Simulation summary

When LaPtRhSi2 (space group P4/nmm) is calculated with r²SCAN, the elastic constant C33 is 218.3 GPa, the elastic constant C44 is 86.55 GPa, the Poisson's ratio (Hill average) is 0.288, the longitudinal speed of sound in a polycrystal is 5.264 km/s, the transverse speed of sound in a polycrystal is 2.870 km/s and the elastic Debye temperature is 364.4 K.